[r2SCAN] amorphous InGaZnO4 (cooled at 3 K/ps), O atom (bonded to 1 In and 2 Ga; 3.86 Å from the defect) at an O vacancy (charge +2; the missing O was bonded to 1 In, 1 Ga and 1 Zn; nearest metals Zn at 2.3 Å, Zn at 2.8 Å, Ga at 3.0 Å, Ga at 3.0 Å and In at 3.2 Å) (remark: not checked against measurements; a learned potential made the glass; without the cell's charged background, about 0.2 eV higher per unit of positive charge; with the core hole its sign may differ): initial-state O 1s binding-energy shift (relative to its element's mean in the defect-free film) = 0.38 eV, initial-state O 1s binding-energy shift (relative to the same atom without the defect) = 0.12 eV